| compound | space group | system | theory | remark | result |
|---|---|---|---|---|---|
| B2 MgLa | Pm$\bar{3}$m | - | PBEsol | - | elastic constant C44 39.20 GPa; Poisson's ratio (Hill average) 0.254; longitudinal speed of sound in a polycrystal 3.815 km/s; transverse speed of sound in a polycrystal 2.191 km/s; elastic Debye temperature 233.7 K |
| cubic Sr$_2$ZnMoO$_6$ | - | -3% biaxial strain in the (110) plane, other dimensions held | HSE06@PBE | - | calculated smallest direct gap 4.198 eV |
| cesium tin(IV) iodide double perovskite | - | +0.5% biaxial strain in the (110) plane | PBE | - | energy relative to the unstrained cell 0.100 meV/atom; mean in-plane stress, positive in tension 0.066 GPa |
| rutile titanium dioxide | P4$_2$/mnm | -0.75% uniaxial strain along [001] | WC | - | energy relative to the unstrained cell 0.709 meV/atom; uniaxial stress, positive in tension -2.964 GPa |
| In$_3$NPAs | Cm | +1.6% uniaxial strain along [001] | PBE | - | longest distance from P to its first shell of neighbours 2.588 Å; mean transverse strain -0.570 % |
| Ge$_2$Si$_5$C$_5$ | Cm | - | RPBE | doubtful | density of states within about 0.4 eV of the Fermi level 0.122 states/eV per atom |
| B$_{12}$GeC$_2$ | Cm | - | PBEsol | - | calculated band gap 2.20 eV |
| BaBe$_3$O$_4$ | P$\bar{6}$2c | - | PBE | - | elastic constant C33 261.1 GPa; elastic constant C44 55.20 GPa; Poisson's ratio (Hill average) 0.259; longitudinal speed of sound in a polycrystal 7.373 km/s; transverse speed of sound in a polycrystal 4.202 km/s; elastic Debye temperature 625.1 K |